Simulation summary

The Zn_Al-Be_Al associate in wurtzite aluminium nitride (charge -1, spin 1/2, about Cs symmetry, nucleus: Be with 4 N at 1.80 to 1.84 Å, part of the defect, 1.81 Å from the atom with the most spin) was studied in HSE06, where its isotropic part of the beryllium-9 hyperfine coupling tensor equals 4.04 MHz, its axial component b of the beryllium-9 hyperfine tensor (A∥ = A_iso + 2b) equals -0.87 MHz, its ⁹Be quadrupole coupling constant equals 0.32 MHz, its η equals 0.51, its spin density integrated over the atom's Voronoi cell equals -0.006 electrons and its net s-electron spin within the atom's projector augmented-wave sphere equals -0.003 electrons.